Computed values

* ZnMn2MoO6 (R3): r2SCAN+U energy of formation -1.94 eV per atom